Computed values

compound & case & theory & remark & initial-state chemical shift of the In 1s binding energy from its mean in the defect-free film [eV] & initial-state ΔBE(In 1s) vs. the same atom without the defect [eV] \\
\hline
amorphous InGaZnO4 of low density (5.53 g/cm³) & In atom (with a share of the trapped electrons; neighbours O at 2.14, 2.14, 2.31 and 2.58 Å; H at 2.31 Å; nearest metal Zn at 2.60 Å; 2.27 Å from the defect) at an O vacancy holding one H (charge -1; as H on metal; the missing O was bonded to 1 In and 2 Ga; nearest metals Ga at 1.6 Å, In at 2.3 Å, Ga at 2.6 Å, Zn at 3.5 Å and Ga at 3.5 Å) & r2SCAN & not checked against measurements; a learned potential made the glass; metals trap two of the electrons, and in HSE06 such forms are almost never as stable as charge +1; includes a lasting rearrangement of the glass; without the cell's charged background, about 0.2 eV higher per unit of positive charge; with the core hole its sign may differ & 0.05 & 0.10 \\